Simulation summary

crystal & space group & theory & result \\
\hline
AlW3V2 & C2/m & r2SCAN meta-GGA & D(E_F) with spin-orbit interaction 0.68 per eV per atom; cohesive energy including spin-orbit coupling 6.01 eV/atom \\
Sc3Ir4Al8 & Fm-3m & r2SCAN meta-GGA & imaginary part of the interband dielectric function at 0.5 eV 106; imaginary part of the interband dielectric function at 0.75 eV 44; imaginary part of the interband dielectric function at 1 eV 23; imaginary part of the interband dielectric function at 1.25 eV 18; imaginary part of the interband dielectric function at 1.5 eV 16; imaginary part of the interband dielectric function at 2 eV 13 \\
Al3InCu4La2 & P-4m2 & r2SCAN meta-GGA & R(450 nm) 52 %; R(550 nm) 50 %; R(633 nm) 50 %; R(650 nm) 50 % \\
CuAg2LiCl6 & P1 & HSE06 hybrid DFT & theoretical E_gap 0.8 eV \\
AlBa2LiS4 & P2_1/m & r²SCAN+rVV10 & elastic stiffness constant C44 26.0 GPa; elastic stiffness constant C55 36.5 GPa; elastic stiffness constant C66 12.7 GPa; elastic stiffness constant C15 -10.7 GPa; elastic stiffness constant C25 1.9 GPa; elastic stiffness constant C35 6.2 GPa \\
Sc6C2ON2 & C2/m & r2SCAN meta-GGA & number of interstitial electrons per formula unit 0.58 \\
Tl11Cd2Cs5 & Amm2 & r2SCAN meta-GGA & cell volume per atom 39 Å^3/atom \\
Na3Cr3SnSe8 & R-3m & HSE06 hybrid DFT & theoretical E_gap 0.6 eV \\
V2AtCl5 & Pm & r²SCAN+U+rVV10 & m_n* at 8° to the bc-plane normal 5.8 mₑ; electron mass 8° off the c-axis 10 mₑ; m_e* along b 46 mₑ \\
TaSc3N4 & Cmmm & r2SCAN meta-GGA & R(450 nm) 13 %; R(550 nm) 47 %; R(633 nm) 74 %; R(650 nm) 77 % \\
Al2Ba5Ge7 & C2/m & r2SCAN meta-GGA & n(Ge 4p) per atom summed over filled states 3.3; occupied Ge 4p band centre relative to E_F -2.57 eV \\
Zn3Ag3Mg & P6_3/m & r2SCAN meta-GGA & imaginary part of the interband dielectric function at 3 eV 13; imaginary part of the interband dielectric function at 5 eV 2.8 \\